Calculated properties

With r2SCAN, we obtain for Ga at a substitutional site neighboring Pt at a substitutional site in Si (elemental silicon) (charge state +1) (remark: such values missed their lab check; one k-point can split like atoms by about 0.3 eV; the frozen core may make Si's shifts 10 to 20% too large) an initial-state Si 2p BE shift vs. pristine bulk (3-atom average, 3.0 Å from defect center, 3rd highest value of 3 site types there) of 0.09 eV, a ΔEB(Si 2p) relative to the perfect crystal (initial state, mean of 2 atoms 3.0 Å from the defect centre, 2nd highest value among 3 kinds of site there) of 0.62 eV, an initial-state ΔEB(Si 2p), defective minus perfect crystal, for a single atom 3.0 Å from the defect centre (highest signed value of 3 site types there) of 0.70 eV, a mean initial-state Si 2p binding energy shift of 5 atoms at 4.0 Å from the defect centre, relative to the pristine crystal of 0.30 eV, a mean initial-state Si 2p binding energy shift of 3 atoms at 4.8 Å from the defect centre, relative to the pristine crystal of 0.21 eV and a mean initial-state Si 2p binding energy shift of 2 atoms at 4.9 Å from the defect centre, relative to the pristine crystal of 0.30 eV.

Calculations on a F-on-O substitution neighboring a P-on-Si substitution in sinoite (disilicon dinitride oxide) (charge state 0) with r2SCAN (remark: such values missed their lab check; the frozen core may make Si's shifts 10 to 20% too large) yield an initial-state shift in Si 2p core-electron binding energy (ΔCEBE) from its perfect-crystal value, for a single atom 2.8 Å from the defect center of 0.12 eV, an initial-state shift in Si 2p core-electron binding energy (ΔCEBE) from its perfect-crystal value, for a single atom 2.9 Å from the defect center of 0.08 eV, an initial-state shift in Si 2p core-electron binding energy (ΔCEBE) from its perfect-crystal value, for a single atom 3.0 Å from the defect center of -0.02 eV, an initial-state Si 2p BE shift vs. pristine bulk (one atom at 3.1 Å from the defect center, lower-valued of 2 distinct environments there) of -0.19 eV, an initial-state chemical shift of the silicon 2p binding energy, referenced to the perfect lattice, for the atom with the higher value of 2 distinct kinds lying 3.1 Å from the centre of the defect of 0.07 eV and an initial-state shift in Si 2p core-electron binding energy (ΔCEBE) from its perfect-crystal value, for a single atom 3.2 Å from the defect center of -0.13 eV.

With r2SCAN, we obtain for a P-on-Si substitution neighboring a Si-site vacancy in beta-trisilicon tetranitride (charge state -3) (remark: such values missed their lab check) a mean initial-state Si 2p binding energy shift of 2 atoms at 3.1 Å from the defect centre, relative to the pristine crystal of -1.00 eV, a mean initial-state N 1s binding energy shift of 2 atoms at 3.1 Å from the defect centre, relative to the pristine crystal of -3.87 eV, an initial-state Si 2p core-level binding energy shift relative to the pristine crystal, averaged over 2 atoms at 3.4 Å from the defect center (lower value of 2 inequivalent site types at that distance) of -2.29 eV, an initial-state chemical shift of the silicon 2p binding energy, referenced to the perfect lattice, for the atom with the higher value of 2 distinct kinds lying 3.4 Å from the centre of the defect of -0.97 eV and a mean initial-state Si 2p binding energy shift of 2 atoms at 4.5 Å from the defect centre, relative to the pristine crystal of -2.25 eV.

With r2SCAN, we obtain for the C self-interstitial neighboring O at an interstitial site in 4H-carborundum (4H phase, q = 0, C lattice site with 4 C–Si distances of 1.88–1.90 Å) (remark: such values missed their lab check; the frozen core may make Si's shifts 10 to 20% too large) an initial-state shift in Si 2p core-electron binding energy (ΔCEBE) from its perfect-crystal value, for a single atom 3.4 Å from the defect center of -0.35 eV.